Simulation summary

rev-vdW-DF2 predicts that Si<sub>2</sub>Cl<sub>6</sub> adsorbed on Ni/Si-terminated NiSi(111) precovered with 1.9 dmap per nm² (1.54 nm² cell, dmap: 1-dimethylamino-2-propoxide) (remark: the layer has a lower arrangement that the search missed) has a sum of net atomic Bader charges over the adsorbate of -0.04 e, a change in work function due to adsorption of 0.25 eV and a top harmonic vibrational frequency of the adsorbed species of 587 cm^-1.
rev-vdW-DF2 predicts that Si<sub>3</sub>H<sub>8</sub> on F-covered, Si-terminated TiSi<sub>2</sub>(111) (C54 phase, F coverage 15.4 nm⁻²) (surface cell area 1.36 nm²) (remark: the surface itself rearranges; the layer rearranges into a lower form than its reference; an adsorbed state may be short-lived; it may split as it lands; the layer has a lower arrangement that the search missed; may include a further rebuilding of the surface) has a sum of net atomic Bader charges over the adsorbate of 0.04 e, a change in work function due to adsorption of 0.00 eV and a top harmonic vibrational frequency of the adsorbed species of 2169 cm^-1.